formula, system, theory, remark, work function [eV]
MoSSe, "sheet, lattice fixed to that of ZrSSe", DFT-HSE06, doubtful: this k-mesh is coarse for a metal, 5.92
Sn2NbSSe5, "sheet, in-plane strain: -1%, biaxial", DFT-PBE, doubtful, 5.30
HfSeTe, sheet, DFT-PBEsol, -, 4.83
molybdenum diselenide (MoSe2), "sheet, in-plane strain: +1.5%, biaxial", DFT-HSE06, doubtful, 5.52
titanium trichloride (TiCl3), sheet, PW91, -, 5.12
ReMoS4, "sheet, in-plane strain: -3%, biaxial", DFT-PBE, -, 4.40
tantalum ditelluride (TaTe2), sheet, DFT-PBE, -, 4.40
NbMoS4, sheet, DFT (LDA), -, 6.22